[LDA] barium platinate (P6_3mc, #186): orientationally averaged effective hole mass (harmonic average) = 2.548 m0
[GAM] Bi3Sb5O14 (P1): orientationally averaged effective hole mass (harmonic average) = 2.439 m0
[GGA-PBEsol] K2AgAuZrS4 (C222, #21) (remark: doubtful): orientationally averaged effective hole mass (harmonic average) = 0.765 m0
[GGA-PBEsol] H8N2ClF (F-43m, #216): orientationally averaged effective hole mass (harmonic average) = 1.661 m0, highest Γ-point phonon frequency of the simulation cell = 3088 cm⁻¹
[GGA-PBEsol] MgGaAlS3Te (P1, #1): orientationally averaged effective hole mass (harmonic average) = 1.346 m0, shear modulus (VRH average) = 18.97 GPa, Young's modulus E in the Hill approximation = 48.83 GPa, highest Γ-point phonon frequency of the simulation cell = 432.1 cm⁻¹, Poisson's ratio from the Hill-averaged bulk and shear moduli = 0.287, isotropic aggregate VP = 4.339 km s⁻¹
[r²SCAN] Pb5S3SeTe (Imm2, #44): orientationally averaged effective hole mass (harmonic average) = 0.133 m0
[r²SCAN] Ba2ScBiO2Te3 (Cm, #8): orientationally averaged effective hole mass (harmonic average) = 0.669 m0, formation energy referenced to the C2/m phases of Ba2Bi2O2Te3 and Ba2Sc2O2Te3 = 9.583 meV/atom
[r²SCAN] Ag2Hg6BiSbO12 (R-3): orientationally averaged effective hole mass (harmonic average) = 1.578 m0, shear modulus (VRH average) = 22.45 GPa, Young's modulus E in the Hill approximation = 59.27 GPa, isotropic aggregate VP = 3.025 km s⁻¹
[r²SCAN] BaFeO6I (P312) (remark: not the ground state; doubtful): orientationally averaged effective hole mass (harmonic average) = 4.283 m0
[GGA-PBEsol] Cu2Al4AsPSe4 (C222, #21) (remark: doubtful: it relaxed to a cell whose proportions differ from the given one's by over 8%): orientationally averaged effective hole mass (harmonic average) = 0.359 m0, shear modulus (VRH average) = 31.90 GPa, Young's modulus E in the Hill approximation = 83.83 GPa, highest Γ-point phonon frequency of the simulation cell = 420.9 cm⁻¹, formation energy referenced to the I-4m2 phases of CuAl2AsSe2 and CuAl2PSe2 = 0.385 meV/atom, Poisson's ratio from the Hill-averaged bulk and shear moduli = 0.314
[r²SCAN] Fr4OCl2 (I4/mmm) (remark: doubtful): orientationally averaged effective hole mass (harmonic average) = 0.877 m0
[TM] WMoS2Te2 (Pm): orientationally averaged effective hole mass (harmonic average) = 1.177 m0
[revTPSS] magnesium germanium nitride (I-42d, #122): orientationally averaged effective hole mass (harmonic average) = 0.531 m0
[r²SCAN] Al5InGa2Sb4As4 (P1, #1): orientationally averaged effective hole mass (harmonic average) = 0.230 m0, formation energy referenced to the Cm phases of Al5Ga3Sb4As4 and Al5In3Sb4As4 = 5.662 meV/atom
[r²SCAN] Pb4CdS2Te3 (Cm, #8): orientationally averaged effective hole mass (harmonic average) = 0.255 m0
[rev-vdW-DF2] Pt2S3Se (C2/m, #12), atomically thin sheet, 1 layer (remark: doubtful): orientationally averaged effective hole mass (harmonic average) = 0.728 m0
[r²SCAN] CuAg3Al4O8 (R-3m, #166): orientationally averaged effective hole mass (harmonic average) = 0.973 m0, formation energy referenced to the R-3m phases of CuAlO2 and AgAlO2 = 11.62 meV/atom
[r²SCAN] CsRbHCl (R3m, #160) (remark: doubtful): orientationally averaged effective hole mass (harmonic average) = 6.661 m0
[rVV10] Mg2BrI3 (Pm), sheet, 1 layer: orientationally averaged effective hole mass (harmonic average) = 0.489 m0
[GGA-PBEsol] Zn4As7P (P1, #1): orientationally averaged effective hole mass (harmonic average) = 0.409 m0, median optical excitation energy = 3.508 eV, formation energy referenced to the Pna21 phases of ZnP2 and ZnAs2 = 7.990 meV/atom
[rVV10] cadmium diiodide (R-3m, #166), atomically thin sheet, 3 layers: orientationally averaged effective hole mass (harmonic average) = 0.603 m0
[r2SCAN+D3(BJ)] ZnS2C2O6F6 (R-3, #148), atomically thin sheet, 1 layer: orientationally averaged effective hole mass (harmonic average) = 1.780 m0
[r²SCAN] SrCa4MgO6 (C2/m, #12): orientationally averaged effective hole mass (harmonic average) = 0.899 m0, formation energy referenced to the C2/m phases of SrCa5O6 and SrMg5O6 = 39.74 meV/atom
[GGA-PBEsol] Zn2MgCdS3Se (Pm, #6) (remark: doubtful): orientationally averaged effective hole mass (harmonic average) = 0.632 m0